Task: estimate the PBEsol result for the band of the O-H stretch of OH bonded to Al and Si (mixed with the O-H stretch of weakly hydrogen-bonded OH bonded to Si; one mode per cell) at the reacting site after the step O-SiMe3* + Al2Me6 → O-Al2Me5* + SiMe4 (earlier: SiMe3(NMe2) binds at O-H and loses NMe2 as HNMe2) on α-cristobalite SiO2(101) with 4.9 single silanols per nm² (1.6 nm² cell) (remark: not checked against measurements; the product may have lower forms; rough, from few k-points).
Answer: infrared band strength per cell, summed over the two in-plane axes 240 km/mol